First-principles data

| Formula | System | Functional | Remark | Result |
|---|---|---|---|---|
| a-InGaZnO4 (low density, 4.75 g/cc) | Zn atom (bonded to 4 O; 3.82 Å from the defect) at an O vacancy (charge +2; the missing O was bonded to 1 In and 2 Ga; nearest metals In at 2.0 Å, Ga at 2.7 Å, Ga at 3.0 Å, Ga at 3.2 Å and Ga at 3.7 Å) | r2SCAN meta-GGA | such values missed their lab check; a learned potential made the glass; includes a lasting rearrangement of the glass | ⁶⁷Zn C_Q 32.0 MHz; η (EFG) 0.36 |
| the reaction CH3CH2C(O)CHCHCHCH* + O* → CH3CH2C(O)CHCHCCH* + OH* on Mo(110) | - | rev-vdW-DF2 | - | stretched C-H bond length in the TS geometry (bond breaking) 1.54 Å; transition-state H–O distance for the bond being formed 1.29 Å; magnitude of the TS imaginary frequency with the slab atoms held fixed 1572 cm⁻¹; net adsorbate charge at the transition state from Bader analysis -3.06 e; ZPVE correction to the forward barrier height -0.18 eV |